DFT results

1. bixbyite indium oxide, iridium replacing indium, charge +1, spin 1/2, on the In site with 6 O at a mean 2.18 Å, about Ci symmetry, nucleus: O with 1 Ir at 2.00 Å and 3 In at 2.22 to 2.29 Å, 2.0 Å from the atom with the most spin, mean of 2 alike: HSE p contribution to the site's PAW-sphere spin magnetisation 0.040 electrons
2. exchange reaction HfF4(g) + Al(N(CH3)2)3(g) → Hf(N(CH3)2)F3(g) + Al(N(CH3)2)2F(g): ωB97M-V//ωB97X-D3(BJ) (remark: not checked against measurements) reaction enthalpy ΔH_r (298 K) 0.6 kJ mol⁻¹, molar Gibbs energy change on reaction at 100 °C and a pressure of 1 bar -14.8 kJ mol⁻¹, molar Gibbs energy change on reaction at 200 °C and a pressure of 1 bar -18.4 kJ mol⁻¹, molar Gibbs energy change on reaction at 300 °C and a pressure of 1 bar -22.0 kJ mol⁻¹, molar Gibbs energy change on reaction at 400 °C and a pressure of 1 bar -25.4 kJ mol⁻¹
3. the aqueous cleavage of the Ge-O bond of Ge(GeH3)2(OH)-OGeH3 (a cluster model of germanium's native oxide) by H3PO4, 3 further explicit waters, etchant at 1 mol/L, associative path: ωB97M-V/SMD//B3LYP-D4 (remark: this method missed its lab check) Gibbs energy change ΔG for forming the prereaction complex from the separated reactants at 25 °C 6.2 kJ mol⁻¹, Gibbs energy of activation for TS1 measured from the separated reactants (Ge-O formation and H transfer, 25 °C) 39.4 kJ mol⁻¹, free energy of intermediate 1 (adduct) at 25 °C with respect to the separated reactants 15.6 kJ mol⁻¹, Gibbs free energy of the second transition state (H transfer) relative to the separated reactants at 25 °C 31.1 kJ mol⁻¹, second-intermediate free energy referenced to the free reactants (adduct, 25 °C) 27.8 kJ mol⁻¹, ΔG of TS3 vs. separated reactants (Ge-O bond breaking, 2 H transfers, 25 °C) 30.8 kJ mol⁻¹
4. beta-silicon nitride (P6_3/m), iron interstitial, minimum-energy configuration at every charge state: DD-r²SCAN (remark: not checked against measurements) charge-state +2 relaxation volume, Fermi level pinned to the valence band edge 2.2 Å³, relaxation volume in charge state +2 with the Fermi level at the conduction band minimum 6.7 Å³
5. (001)-oriented anatase TiO2 after surface hydroxylation (4.7 × 10¹⁴ terminal OH groups/cm²), surface Ti atom (bonded to 5 O, and to O of the adsorbate; 1.5 Å below the adsorbate-free surface's top heavy atom) beside the adsorbed product of the step O-H* + MoO2Cl2 → O-MoO2Cl* + HCl, 0.78 nm⁻² coverage: PBEsol ΔSCF on r²SCAN+rVV10 geometries (remark: its lab check passed, but had no case like this; the real surface's full reconstruction is left out; the product may have lower forms; less sure for a transition metal in a compound) Ti 2p3/2 chemical shift referenced to the substrate's own Ti 2p3/2 line 0.03 eV
6. 3C-SiC (F-43m), interstitial Mn, charge +2, 5 unpaired electrons, no free-carrier scattering, 1e20 defects/cm³: PBEsol (partly with r²SCAN force constants) + T-matrix and Boltzmann transport (remark: the same calculation in r2SCAN missed its lab check on dopants that give free carriers; the defect's scattering is probably a little low; leaves out scattering by the defect's spin or reorientation; may not be converged in the phonon mesh) κ_L (300 K, massless defect, IFC perturbation only) 306 W m⁻¹ K⁻¹
7. reaction Rh(acac)(cod)* → Rh(CH3C(O)CHC(CH2)O)(cod)* + H* on Rh(211) precovered with 5.6 Al per nm², 1.78 nm² cell, acac: acetylacetonate, cod: 1,5-cyclooctadiene: harmonic transition-state theory on r²SCAN+rVV10//rev-vdW-DF2 (remark: the same calculation in rev-vdW-DF2 missed its lab check on clean surfaces' barriers; the slab's lower magnetic state isn't used; may be too fast, as any rise to the separated fragments isn't counted) log10 γ at 300 °C, γ = reaction probability per gas-surface collision 0.0
8. a free-standing (100) film of 6 cation layers cut from antipolar orthorhombic (Pbca) Hf0.5Zr0.5O2, indexed on a 10.0 × 5.2 × 5.1 Å cell, Hf and Zr in alternate planes, with 1 × (3 O replaced by 2 N) on each face per 27 Å² cell: LDA on r²SCAN+rVV10 geometries (remark: not checked against measurements) γ_surf (mean of both faces, relative to the crystal and free NH3 and H2O at 0 K) 5.07 J/m^2, excess energy over the bulk monoclinic (P21/c) polymorph and free NH3 and H2O molecules at 0 K 1424.6 meV per cation, parent bulk phase energy with the monoclinic (P21/c) bulk set to zero 26.8 meV per cation, absolute difference in E_vac between the top and bottom surfaces 1.23 eV